wurtzite gallium nitride in P6$_{3}$mc, Rh interstitial (Rh$_{\mathrm{i}}$), charge +1, spin 1, about C3v symmetry, nucleus: Ga with 4 N at 1.84 to 2.13 Å and 1 Rh at 2.30 Å, 2.3 Å from the atom with the most spin, mean of 3 alike by DD-PBE0 on HSE06 geometries → nuclear quadrupole coupling constant (NQCC) of gallium-69 -60.4 MHz, atomic spin population (Voronoi partitioning) -0.006 electrons
β-gallium oxide, C substitutional on O adjacent to a Fe substitutional on Ga (CO–FeGa), charge +3, spin 2, on the Ga site with 6 O at a mean 2.00 Å and the O site with 3 Ga at a mean 1.87 Å, about Cs symmetry, nucleus: Ga with 3 O at 1.82 to 1.91 Å, 2.64 Å from the atom with the most spin, mean of 2 alike by HSE06 → nuclear quadrupole coupling constant (NQCC) of gallium-69 -24.1 MHz, asymmetry of the EFG tensor 0.78, atomic spin population (Voronoi partitioning) 0.009 electrons, site-projected net spin of p character (PAW sphere) 0.001 electrons, integrated d spin density inside the atomic PAW sphere 0.001 electrons